{"compound": "monoclinic BaIn4Se7 (barium indium selenide)", "space_group": "#7", "method": "r2SCAN+rVV10", "ΔEf [eV atom⁻¹]": -0.97}